Computed values

Within HSE06 (relaxed in HSE06), chlorine interstitial (Cl_i) in amorphous InGaZnO₄ (at a site where it rests at charge -1 as a chloride ion, with Cl bonded to Ga at 2.50 Å, In at 2.66 Å, Zn at 2.77 Å, In at 2.96 Å, Fermi level at the conduction band minimum, against ½Cl2) (remark: a learned potential made the glass; not checked against measurements; one site in one model) is found to have a defect formation energy E^f[X^q] for q = -1 of -0.77 eV.
Within RPBE//rev-vdW-DF2, CH3CH2C(O)CHCHCHCH adsorbed on Rh(111) (remark: the same calculation in rev-vdW-DF2 missed its lab check) is found to have a formation energy (gas-phase references: CH₄, H₂O, H₂) of 8.38 eV.